Simulation summary

| formula | symmetry | theory | bulk modulus [GPa] |
|---|---|---|---|
| orthorhombic ClOY | Pmmn, no. 59 | r²SCAN | 25 |
| rhombohedral Au₆Mg₂Pd₁₇Ti₃ | R3̄m, no. 166 | r²SCAN | 170 |
| tetragonal Cu₂NiTi | I4/mmm, no. 139 | r²SCAN | 176 |
| tetragonal GeSiTe₂Zr₂ | P4̄m2, no. 115 | r²SCAN | 41 |
| AlSi4C4N | Pmc21 | r²SCAN | 224 |
| rhombohedral CTh₂ | R3̄m, no. 166 | r2SCAN+D4 | 59 |
| cubic Al₂HgO₄ | Fd3̄m, no. 227 | r2SCAN+rVV10 | 194 |
| tetragonal F₉K₈Nb₂O₆Tl₃ | I4/mmm, no. 139 | r²SCAN | 52 |
| monoclinic Co₄NiPt₄ | C2/m, no. 12 | r²SCAN | 226 |
| tetragonal Be₂Cd₃S₆Zn | I4̄2d, no. 122 | r2SCAN+rVV10 | 76 |
| tetragonal O₁₂Si₃V₂Y₂ | I4₁/acd, no. 142 | r2SCAN+U+rVV10 | 168 |
| CeGdO3F | Cmme | r²SCAN | 165 |
| trigonal I₁₈Pb₈RuTb₁₈ | P3̄m1, no. 164 | r2SCAN+rVV10 | 26 |
| Ga7TcSi8O28 | P1 | r²SCAN | 126 |
| Co3CuGa4 | Im-3m | r2SCAN+D3 | 173 |
| monoclinic HfS₃ | P2₁/m, no. 11 | r2SCAN+rVV10 | 45 |
| TiNb3Re2B4 | Amm2 | r²SCAN | 292 |
| rhombohedral PdPtRu₈ | R3m, no. 160 | r²SCAN | 308 |
| monoclinic BiHf₂ | C2/m, no. 12 | r²SCAN | 103 |
| trigonal GeLa₂SrTe₂ | P3̄m1, no. 164 | r2SCAN+rVV10 | 50 |
| monoclinic BBiO₃ | P2₁/c, no. 14 | r²SCAN | 69 |
| tetragonal Ca₄SiTe₂ | I4̄2d, no. 122 | r²SCAN | 39 |
| orthorhombic Cu₂InNi | Pmmn, no. 59 | r²SCAN | 144 |
| κ-AlCCo₃ | - | r²SCAN | 223 |
| rhombohedral Fe₃NbNiSc | R3m, no. 160 | r²SCAN | 148 |
| Ac2CuO4 | P4/nmm | r²SCAN | 133 |
| Li7Ba6Cu3MgGe4Si2S24 | P1 | r²SCAN | 43 |
| rhombohedral Hf₇N₈Rb | R3̄m, no. 166 | r²SCAN | 207 |
| Heusler Co₂MnSi | Fm3̄m, no. 225 | r²SCAN | 238 |
| AlTi2O5F | I4/m | r²SCAN | 137 |
| monoclinic AlLi₂N₄ScSr₂ | P2₁, no. 4 | r²SCAN | 91 |
| rhombohedral AgBiTe₂ | R3̄m, no. 166 | r2SCAN+rVV10 | 56 |